First-principles data

At the DFT-HSE06 level, H in an interstitial position complexed with a vacancy on the Si sublattice (H(i)–V(Si)) in low quartz (silicon dioxide) (charge 0, spin 1/2, about C1 symmetry, nucleus: Si with 4 O at 1.59 to 1.71 Å, 2.46 Å from the atom with the most spin) (remark: the isotropic part lacks core polarization) shows a smallest-magnitude principal value of the ²⁹Si hyperfine tensor of 8.59 MHz, a ²⁹Si A-tensor principal component of second-largest magnitude of 9.30 MHz and a largest-magnitude principal value of the ²⁹Si hyperfine tensor of 10.8 MHz.
At the DFT-HSE06 level, a vacancy of Si next to interstitial H in 3C-SiC (F-43m) (3C polytype, charge -1, spin 1, about C3v symmetry, nucleus: Si with 4 C at 1.83 to 1.91 Å, 1.83 Å from the atom with the most spin, mean of 3 alike) (remark: the isotropic part lacks core polarization) shows a smallest-magnitude principal value of the ²⁹Si hyperfine tensor of 12.7 MHz, a ²⁹Si A-tensor principal component of second-largest magnitude of 12.9 MHz and a largest-magnitude principal value of the ²⁹Si hyperfine tensor of 13.1 MHz.
According to DFT-HSE06, a native Si interstitial complexed with In at a substitutional site (Si(i)–In(Si)) in silicon (charge 0, spin 1/2, about Cs symmetry, nucleus: Si with 3 Si at 2.34 to 2.35 Å and 1 In at 2.59 Å, 2.94 Å from the atom with the most spin) (remark: probably depends on the cell's size; the isotropic part lacks core polarization) has a smallest-magnitude principal value of the ²⁹Si hyperfine tensor of -32.0 MHz, a ²⁹Si A-tensor principal component of second-largest magnitude of -32.5 MHz and a largest-magnitude principal value of the ²⁹Si hyperfine tensor of -41.1 MHz.
At the DFT-HSE06 level, a vacancy on the N sublattice complexed with a Si-on-N antisite (VN–SiN) in beta-silicon nitride (charge +1, spin 1/2, on the N site with 3 Si at a mean 1.73 Å and the N site with 3 Si at a mean 1.74 Å, about C1 symmetry, nucleus: Si with 3 N at 1.73 to 1.74 Å, 3.02 Å from the atom with the most spin) (remark: the isotropic part lacks core polarization) shows a smallest-magnitude principal value of the ²⁹Si hyperfine tensor of -277 MHz, a ²⁹Si A-tensor principal component of second-largest magnitude of -279 MHz and a largest-magnitude principal value of the ²⁹Si hyperfine tensor of -351 MHz.